Calculated properties

In₂S₃(010) surface (P2₁/m), 13.6 Å thin film by HSE06 hybrid DFT -> electron affinity (EA) 4.24 eV
Na₃K₃AsP₂H₃ (R3) by BLYP -> cell volume per atom 25.4 Å^3/atom
HgCd₃O₄(110) surface (Pmn2₁), 9.6 Å thin film by DFT-LDA -> electron affinity (EA) 5.79 eV
La2Pt4AlGe3 (P-4m2), neutral Pt vacancy (site 1 of 3), 30-atom cell, from the pure elements by SevenNet-0 (machine-learned potential) -> defect formation enthalpy ΔH_f 1.11 eV
W3MoGeSi7 (Imm2), Zr substituting for W (next to 1 Ge and 9 Si), 1 in 9 by optB88-vdW -> density of states N(E) averaged over approximately E_F ± 0.4 eV 0.216 states/eV per atom
HgCd₂STe₂ (I4̄m2), neutral Hg-on-S antisite, supercell size: 30 atoms, reference: pure elements by TM (remark: doubtful: it includes the strain energy of another functional's geometry) -> defect formation enthalpy ΔH_f 3.05 eV
GaCoGe(110) surface (F4̄3m), 9.8 Å thin film by BEEF-vdW -> work function φ 4.82 eV
Li3Tl2Br5 (C2/m), (010) surface, 8.3 Å film by GAM -> ionisation energy 6.14 eV
Sn₆Cu₄AuCo (P3̄m1) by DFT (PBEsol) -> lowest ω_opt(Γ) (< 0 if imaginary) 46.78 cm⁻¹
BaAgCuSb2 (P4/nmm) by HSE06 hybrid DFT (remark: doubtful: it includes the strain energy of another functional's geometry) -> heat of formation -0.60 eV per atom
AlAu₂Ba₆(100) surface (Fmmm), 8.5 Å thin film by DFT-LDA -> work function φ 1.47 eV
Cs2PdH4 (P42/mnm), (100) surface, 6.1 Å film by HSE06 hybrid DFT -> slab thickness between the outermost nuclei 4.872 Å, minimum distance between any two atoms 1.633 Å
Cu₅Si₂S₇ (C2), neutral N at an interstitial site, supercell size: 28 atoms, reference: pure elements by optB88-vdW (remark: doubtful: it includes the strain energy of another functional's geometry) -> defect formation enthalpy ΔH_f 2.00 eV
In₃Hf₂Mg (Cmmm) by PET-OMAD-S (machine-learned potential) (remark: without LO-TO splitting) -> highest optical phonon frequency at Γ 234 cm⁻¹
Zr4RhCu3 (R-3m), Pt substituting for Rh, 1 in 4 by DFT (PBEsol) -> energy of substitution -0.43 eV
Pd₄HfSc₃ (R3̄m), substitutional W on the Hf site, substitution level 1/4 by OFR2 (remark: doubtful: it includes the strain energy of another functional's geometry) -> energy of substitution 2.88 eV
Ga₃Nb₄Ta (C2/c), neutral Nb-site vacancy, supercell size: 32 atoms, reference: pure elements by DFT (PBEsol) -> defect formation enthalpy ΔH_f 3.03 eV
KRb₄F₅(100) surface (I4/mmm), 5.9 Å thin film by DFT (PBEsol) -> surface energy γ 0.38 J/m2
InAl₃PSb₃ (Pm) by HSE06 hybrid DFT (remark: doubtful: it includes the strain energy of another functional's geometry) -> heat of formation -0.30 eV per atom
MoWS₃Se (Pmc2₁) by r2SCAN+D3(BJ) -> calculated E_g (direct) 1.647 eV
Ag₆Au₂Mn(001) surface (C2/m), 6.0 Å thin film by DFT (PBEsol) -> work function φ 4.57 eV
Hf₂CSb(112̄0) surface (R3̄m), 10.1 Å thin film by HSE06 hybrid DFT -> density of states N(E) averaged over approximately E_F ± 0.2 eV 0.404 states/eV per atom
CaNi4Si2 (P42/mnm), (001) surface, 7.2 Å film by r2SCAN meta-GGA -> calculated E_g 0.00 eV
AgCoY₄(001) surface (C2/c), 11.6 Å thin film by r2SCAN meta-GGA -> calculated E_g 0.00 eV